Computed values

r2SCAN predicts that a neutral Au-on-Zn antisite defect (Au(Zn)) in ZnAuZr2 [P4/mmm] (cell size N_atoms = 32) has an average displacement of first-nearest-neighbor atoms away from the defect site of 0.020 Å and a maximum host-atom displacement Δr_max of 0.045 Å.

LDA predicts that neutral interstitial Zr (Zr(i)) in GaZnZr4 [I422] (cell size N_atoms = 24) has a density of states N(E) averaged over approximately EF ± 0.4 eV of 0.885 states/eV per atom.

SevenNet-l3i5 (machine-learned potential) gives Pd3Ni2CoTi6 [Cmmm] (remark: doubtful: it relaxed to a cell whose proportions differ from the given one's by over 8%) a mean atomic volume of 14.8 Å³/atom.

TASK predicts that a neutral Al-on-As antisite defect (Al(As)) (next to 2 Al and 2 Ga) in ordered Ga0.8Al0.2P0.6As0.4 [Cm] (cell size N_atoms = 30) (remark: doubtful: the moment doesn't fit the electron count, so bands are partly filled on this k-mesh) has a total spin magnetic moment of the cell of 0.593 Bohr magnetons and a largest atomic spin magnetic moment of 0.065 Bohr magnetons.

OFR2 gives Al11MgN8As4 [P3m1] (pair arrangement: intermediate) a density of states N(E) averaged over approximately EF ± 0.4 eV of 0.091 states/eV per atom.

PBEsol predicts that a (010) film of Al2Si2O7 (about 12 Å thick (on the ordered crystal's own axes), with Sc for the outermost Al) has a calculated energy band gap of 3.81 eV.

TASK predicts that Ba2NbSnO6 [Fm-3m] has a density of states N(E) averaged over approximately EF ± 0.4 eV of 0.178 states/eV per atom.

WC gives the (11-20) surface plane of Al6Cu2CoRu [P3m1] (6.1 Å thin film) an E_vac − EF of 4.49 eV.